Computed values

* gaseous SbMe2Ph, name: dimethyl(phenyl)antimony: ωB97X-D3(BJ) shortest Sb–C bond length (central atom to ligand) 2.134 Å, max. central atom-ligand distance d(Sb-C) 2.140 Å, smallest ∠(C–Sb–C) 95 deg, largest angle subtended at Sb by two C atoms 96 deg